Task: estimate the PET-OMat-S (machine-learned potential) result for a 2D sheet of VCr2SeSTe4 (remark: not the ground state).
Answer: mixing enthalpy ΔH_mix with respect to VCr2Se2Te4 and VCr2S2Te4 in the same 2D structure 0.370 meV per atom